First-principles data

Ga4NAs3 (Pmm2) by LDA -> density of states within about 0.2 eV of the Fermi level 0.036 states/eV per atom
AlB2-type HfB2 (P6/mmm), +0.75% biaxial strain in the (10-10) plane by HSE06 -> density of states within about 0.2 eV of the Fermi level 0.089 states/eV per atom, energy relative to the unstrained cell 2.230 meV/atom, mean in-plane stress, positive in tension 4.741 GPa
ScSbFe2O6 (R3) by PBEsol+SOC (remark: not the ground state) -> density of states within about 0.2 eV of the Fermi level 0.649 states/eV per atom, largest spin moment on one atom 3.595 μB, largest orbital moment on one atom, in size 0.097 μB
Ga2Au3B (Pmm2) by r2SCAN+SOC -> density of states within about 0.2 eV of the Fermi level 0.279 states/eV per atom
Ga2Cu2S5 (P-3m1), on the lattice of Mn2Ga2S5 by r2SCAN+rVV10 (remark: doubtful) -> density of states within about 0.2 eV of the Fermi level 0.492 states/eV per atom
WTa2N3 (Amm2) by LDA -> density of states within about 0.2 eV of the Fermi level 0.348 states/eV per atom
Cr2SrC2 (I4/mmm), -0.5% biaxial strain in the (001) plane by r2SCAN -> density of states within about 0.2 eV of the Fermi level 0.488 states/eV per atom, spin polarisation near the Fermi level 25.80 %, largest spin moment on one atom 1.798 μB, energy relative to the unstrained cell 0.485 meV/atom, mean in-plane stress, positive in tension -0.516 GPa
Ni2S (Cmcm), on the lattice of Ni2Se by HSE06 -> density of states within about 0.2 eV of the Fermi level 0.490 states/eV per atom
CaLi2In (Fm-3m), on the lattice of CaAu2In by optB88-vdW -> density of states within about 0.2 eV of the Fermi level 0.674 states/eV per atom, mean Fermi velocity 3.936 10⁵ m/s
Cu5SbTe2 (I4/mmm), on the lattice of Ni5SbTe2 by rVV10 -> density of states within about 0.2 eV of the Fermi level 0.338 states/eV per atom
CuBa2O3 (Immm) by SCAN -> density of states within about 0.2 eV of the Fermi level 0.115 states/eV per atom
CuLaN (P4_2/mmc) by optB88-vdW -> density of states within about 0.2 eV of the Fermi level 0.687 states/eV per atom
Au5Ti (Cmmm), at 5 GPa by BLYP -> density of states within about 0.2 eV of the Fermi level 0.726 states/eV per atom, spin polarisation near the Fermi level 28.00 %, largest spin moment on one atom 0.555 μB
PdPtAgHf (Pmmm) by rSCAN -> density of states within about 0.2 eV of the Fermi level 0.784 states/eV per atom, mean Fermi velocity 3.466 10⁵ m/s
TiW4C5 (Amm2) by vdW-DF2 -> density of states within about 0.2 eV of the Fermi level 0.591 states/eV per atom
InNiTi (P6_3/mmc) by LDA -> density of states within about 0.2 eV of the Fermi level 0.705 states/eV per atom